Crystal  Symmetry  Case  Theory  Remark  Result
NdScSb  I4/mmm  (001) surface, ending in Nd over Sb  r²SCAN+rVV10  -  electron work function 2.6 eV
SrLaAgSe2S  Cmcm  N on Se's site  HSE06  further charges may be stable  charge-state transition level (0/−) referenced to the VBM 0.45 eV; charge-state transition level (0/−) under the CBM 1.86 eV
(001) monoclinic Li4O5Se surface  C2/c  Li termination above O and Li  r2SCAN  -  E_surf 0.7 J m⁻²
cubic CaTe2  Pa-3  point defect O_{Te}, in the growth limit that most favours this defect  r²SCAN+rVV10 with HSE06 band edges  -  defect formation energy with E_F halfway between the VBM and CBM 1.56 eV
ZrTeS4  P2/m  -  HSE06  -  computed single-layer band gap 1.80 eV
Sr4FeSbO8  Cmmm  (110) surface, ending in half a plane of Fe over Sr, from the bulk band edges  HSE06  -  CBM depth below vacuum 0.8 eV
Sb2Te2S  R-3m  Sn on Sb's site, in the growth that favours it most  r²SCAN+rVV10 with HSE06 band edges  -  formation energy at the VBM for charge state 0 0.39 eV; formation energy at the VBM for charge state -1 0.39 eV
monoclinic ordered Hf0.5Zr0.5O2  Pc  Ti_{Hf}-Al_{Zr} pair, ordered arrangement of the alloy atoms  HSE06  the host may rearrange around Al_Zr–Ti_Hf(+2); shallow levels aren't counted  highest stable charge state q_max 2 e